Calculated properties

Within r²SCAN, CaAgZnSi$_2$ (space group I$\bar{4}$m2) ((001)-plane biaxial strain: +1.5%) is found to have a min. optical phonon freq. at Γ (imag. as negative) of 79.55 cm⁻¹.